Calculated properties

At the the study of a defect (r2SCAN, against HSE06's band edges, with one trapped carrier's self-interaction removed) level, V_Zn in tetragonal Se4SiZn2 (space group I-42m) shows an energy of formation of the defect with the Fermi energy at the gap centre, in the growth limit that favours it of 0.49 eV.

According to r2SCAN meta-GGA, orthorhombic BiS2Sc4 (space group Cmcm) has a net magnetization of 0.0 μB per atom.

According to r2SCAN meta-GGA, HfVW (space group Imma) has a volume per atom of 17 Å3/atom.

According to RPBE, the orthorhombic Gd2InNi2 (010) surface (space group Cmmm) has an E_ad of H using RPBE of -0.59 eV, a CH3 adsorption energy (RPBE) of 0.57 eV and a RPBE ΔΔE_ads (H − CH3) of -1.16 eV.

At the r2SCAN meta-GGA level, monoclinic AuC16Si15 (space group Cm) shows a volume per atom of 11 Å3/atom.

At the r2SCAN meta-GGA level, a (101)-oriented surface of wulfenite (MoO4Pb) (space group I41/a) shows an E_surf of 0.3 J/m^2.

According to HSE06 hybrid DFT, Sr2Cu2MgO2S2 (space group I4/mmm) has a calculated minimum direct band gap of 2.79 eV, a calculated E_g^SOC of 2.79 eV, a mass density of 4.95 g/cm^3 and a formation energy ΔE_cp relative to the most competing phases of 76 meV per atom.

According to r2SCAN meta-GGA, the monoclinic Ag3Mg9Sr (010) surface (space group C2/m) has an E_surf of 0.8 J/m^2.